{"formula": "changchengite (IrBiS)", "case": "-2.4% [001] uniaxial strain", "xc": "PET-OMat-S (machine-learned potential)", "energy difference ΔE with respect to the unstrained lattice [meV/atom]": 7.717, "uniaxial stress σ (positive in tension) [GPa]": -5.197}
{"formula": "Ir8Ni", "sg": "I4/mmm", "case": "+2% biaxial strain in the (110) plane", "xc": "SevenNet-l3i5 (machine-learned potential)", "energy difference ΔE with respect to the unstrained lattice [meV/atom]": 10.06, "mean in-plane stress (negative in compression) [GPa]": 5.335}
{"formula": "Cr8Al", "sg": "I4/mmm", "case": "-1% uniaxial strain along [001]", "xc": "PET-OMat-S (machine-learned potential)", "energy difference ΔE with respect to the unstrained lattice [meV/atom]": 1.211, "uniaxial stress σ (positive in tension) [GPa]": -3.318}
{"formula": "BeO (beryllium oxide)", "sg": "P42/mnm, #136", "case": "under biaxial strain of +1% in the (001) plane, other dimensions fixed", "xc": "Tersoff (force field)", "energy difference ΔE with respect to the unstrained lattice [meV/atom]": 2.691, "mean in-plane stress (negative in compression) [GPa]": 4.934}